First-principles data

## La₂ScGaO₆ (P2₁/c, monoclinic), with the lattice vectors of La₂ScInO₆
PBEsol results
bulk modulus: 114 GPa